DFT results

* Pb4S2SeTe (R3m), R3m order with 20% unlike pairs: HSE06 (remark: doubtful: it includes the strain energy of another functional's geometry) energy relative to the R-3m order with 40% unlike pairs -1.023 meV/atom